Computed values

Compound	Space group	Functional	Remark	Result
Ag2HgSnS3Se	Cm	BEEF-vdW	-	shear modulus (VRH average) 12.32 GPa; aggregate Young's modulus Y (VRH) 33.62 GPa; Hill-averaged Poisson ratio 0.365; longitudinal wave velocity of the polycrystalline aggregate 3.263 km s⁻¹; polycrystalline transverse sound velocity 1.505 km s⁻¹; elastic-constant Debye temperature TD 168.0 K
ZrPd3Si2	#191	PET-OMat-S (machine-learned potential)	-	shear modulus (VRH average) 35.61 GPa; aggregate Young's modulus Y (VRH) 99.05 GPa; second-order elastic constant C11 173.8 GPa; second-order elastic constant C12 127.7 GPa; second-order elastic constant C13 131.4 GPa; second-order elastic constant C33 254.0 GPa
CaInAsO	#186	SevenNet-0 (machine-learned potential)	-	shear modulus (VRH average) 22.25 GPa; aggregate Young's modulus Y (VRH) 56.91 GPa; second-order elastic constant C11 76.57 GPa; second-order elastic constant C12 32.83 GPa; second-order elastic constant C13 24.29 GPa; second-order elastic constant C33 70.91 GPa
CdPbAs2	#115	PET-OMAD-S (machine-learned potential)	-	shear modulus (VRH average) 17.48 GPa; aggregate Young's modulus Y (VRH) 46.64 GPa; second-order elastic constant C11 73.03 GPa; second-order elastic constant C12 29.65 GPa; second-order elastic constant C13 39.40 GPa; second-order elastic constant C33 59.73 GPa
KMgAsCl6	#149	PET-MAD-S 1.6 (machine-learned potential)	-	shear modulus (VRH average) 9.04 GPa; aggregate Young's modulus Y (VRH) 23.36 GPa; second-order elastic constant C11 42.83 GPa; second-order elastic constant C12 19.94 GPa; second-order elastic constant C13 12.18 GPa; second-order elastic constant C33 17.28 GPa
InGaBP3	P63mc	PET-MAD-S 1.6 (machine-learned potential)	-	shear modulus (VRH average) 48.44 GPa; aggregate Young's modulus Y (VRH) 122.6 GPa; second-order elastic constant C11 139.8 GPa; second-order elastic constant C12 54.62 GPa; second-order elastic constant C13 44.69 GPa; second-order elastic constant C33 232.6 GPa
ScMoCr4	#216	PET-OMat-S (machine-learned potential)	-	shear modulus (VRH average) 67.11 GPa; aggregate Young's modulus Y (VRH) 180.5 GPa; second-order elastic constant C11 270.9 GPa; second-order elastic constant C12 155.1 GPa; second-order elastic constant C44 74.07 GPa; Hill-averaged Poisson ratio 0.345
TaTiSiC3	P3m1	MACE-MPA-0 (machine-learned potential)	-	shear modulus (VRH average) 61.29 GPa; aggregate Young's modulus Y (VRH) 162.7 GPa; second-order elastic constant C11 252.8 GPa; second-order elastic constant C12 124.6 GPa; second-order elastic constant C13 87.27 GPa; second-order elastic constant C33 305.4 GPa
Y4AsTe3	#65	PET-OMAD-S (machine-learned potential)	-	shear modulus (VRH average) 32.24 GPa; aggregate Young's modulus Y (VRH) 83.81 GPa; Hill-averaged Poisson ratio 0.300; longitudinal wave velocity of the polycrystalline aggregate 4.245 km s⁻¹; polycrystalline transverse sound velocity 2.271 km s⁻¹; elastic-constant Debye temperature TD 251.7 K
SiGe2P4	#227	MACE-MPA-0 (machine-learned potential)	-	shear modulus (VRH average) 20.20 GPa; aggregate Young's modulus Y (VRH) 56.01 GPa; second-order elastic constant C11 93.30 GPa; second-order elastic constant C12 76.46 GPa; second-order elastic constant C44 35.79 GPa; maximum zone-centre vibrational frequency of the computational cell 355.9 cm-1
Cd6HgSe3Te4	#160	SevenNet-l3i5+D3(BJ) (machine-learned potential)	-	shear modulus (VRH average) 11.27 GPa; aggregate Young's modulus Y (VRH) 30.99 GPa; second-order elastic constant C11 60.86 GPa; second-order elastic constant C12 34.79 GPa; second-order elastic constant C13 29.15 GPa; second-order elastic constant C33 64.27 GPa
CoPt2Cu	#47	SevenNet-0 (machine-learned potential)	-	shear modulus (VRH average) 56.24 GPa; aggregate Young's modulus Y (VRH) 154.0 GPa; Hill-averaged Poisson ratio 0.369; longitudinal wave velocity of the polycrystalline aggregate 4.211 km s⁻¹; polycrystalline transverse sound velocity 1.916 km s⁻¹; elastic-constant Debye temperature TD 267.5 K
In2AlN2As	P3m1	PET-OMat-S (machine-learned potential)	-	shear modulus (VRH average) 25.87 GPa; aggregate Young's modulus Y (VRH) 70.65 GPa; second-order elastic constant C11 117.5 GPa; second-order elastic constant C12 62.52 GPa; second-order elastic constant C13 69.10 GPa; second-order elastic constant C33 162.0 GPa
Ca2TiO4	Pbam	rigid-ion Morse (force field)	-	shear modulus (VRH average) 70.79 GPa; aggregate Young's modulus Y (VRH) 181.8 GPa; Hill-averaged Poisson ratio 0.284; longitudinal wave velocity of the polycrystalline aggregate 8.016 km s⁻¹; polycrystalline transverse sound velocity 4.405 km s⁻¹; elastic-constant Debye temperature TD 630.1 K
TaZrV2N4	#25	MACE-MPA-0 (machine-learned potential)	-	shear modulus (VRH average) 102.3 GPa; aggregate Young's modulus Y (VRH) 275.0 GPa; Hill-averaged Poisson ratio 0.344; longitudinal wave velocity of the polycrystalline aggregate 7.057 km s⁻¹; polycrystalline transverse sound velocity 3.439 km s⁻¹; elastic-constant Debye temperature TD 528.3 K
Sr2GaO4	#139	DFT-PBEsol	-	shear modulus (VRH average) 41.96 GPa; aggregate Young's modulus Y (VRH) 112.2 GPa; second-order elastic constant C11 186.6 GPa; second-order elastic constant C12 50.45 GPa; second-order elastic constant C13 89.31 GPa; second-order elastic constant C33 211.3 GPa
Ti5Al2	#12	EAM (force field)	doubtful: it relaxed to a cell whose proportions differ from the given one's by over 8%	shear modulus (VRH average) 50.60 GPa; aggregate Young's modulus Y (VRH) 132.4 GPa; Hill-averaged Poisson ratio 0.308; longitudinal wave velocity of the polycrystalline aggregate 6.699 km s⁻¹; polycrystalline transverse sound velocity 3.525 km s⁻¹; elastic-constant Debye temperature TD 455.6 K
RbMg4P2Bi	#166	PET-MAD-S 1.6 (machine-learned potential)	-	shear modulus (VRH average) 23.21 GPa; aggregate Young's modulus Y (VRH) 57.39 GPa; second-order elastic constant C11 73.98 GPa; second-order elastic constant C12 27.92 GPa; second-order elastic constant C13 16.78 GPa; second-order elastic constant C33 59.68 GPa
Ba3ZnCdSb4	#8	DFT-PBEsol	-	shear modulus (VRH average) 20.46 GPa; aggregate Young's modulus Y (VRH) 51.64 GPa; maximum zone-centre vibrational frequency of the computational cell 172.5 cm-1; mixing enthalpy with respect to C2/m Ba3Zn2Sb4 and C2/m Ba3Cd2Sb4 5.784 meV atom⁻¹; Hill-averaged Poisson ratio 0.262; longitudinal wave velocity of the polycrystalline aggregate 3.243 km s⁻¹
In3Ga2Sb5	#119	DFT-PBEsol	-	shear modulus (VRH average) 23.24 GPa; aggregate Young's modulus Y (VRH) 59.58 GPa; second-order elastic constant C11 79.78 GPa; second-order elastic constant C12 21.72 GPa; second-order elastic constant C13 34.98 GPa; second-order elastic constant C33 67.36 GPa
zirconium orthogermanate	#65	MACE-MPA-0 (machine-learned potential)	-	shear modulus (VRH average) 96.34 GPa; aggregate Young's modulus Y (VRH) 248.4 GPa; Hill-averaged Poisson ratio 0.289; longitudinal wave velocity of the polycrystalline aggregate 7.707 km s⁻¹; polycrystalline transverse sound velocity 4.198 km s⁻¹; elastic-constant Debye temperature TD 617.0 K
TiCuZnAl	#47	PET-OMat-S (machine-learned potential)	-	shear modulus (VRH average) 47.02 GPa; aggregate Young's modulus Y (VRH) 123.5 GPa; Hill-averaged Poisson ratio 0.313; longitudinal wave velocity of the polycrystalline aggregate 5.450 km s⁻¹; polycrystalline transverse sound velocity 2.844 km s⁻¹; elastic-constant Debye temperature TD 388.0 K
AgCu2Zn4	I4/mmm	PET-OMAD-S (machine-learned potential)	-	shear modulus (VRH average) 27.75 GPa; aggregate Young's modulus Y (VRH) 76.71 GPa; second-order elastic constant C11 144.1 GPa; second-order elastic constant C12 127.0 GPa; second-order elastic constant C13 59.18 GPa; second-order elastic constant C33 199.2 GPa
BeMg3Se2Te2	#25	DFT-PBEsol	-	shear modulus (VRH average) 15.99 GPa; aggregate Young's modulus Y (VRH) 43.04 GPa; Hill-averaged Poisson ratio 0.346; longitudinal wave velocity of the polycrystalline aggregate 4.207 km s⁻¹; polycrystalline transverse sound velocity 2.041 km s⁻¹